Simulation summary

## In2LaNaCl6 [R3, rhombohedral]
MACE-MPA-0 (machine-learned potential) results
bulk modulus K: 14 GPa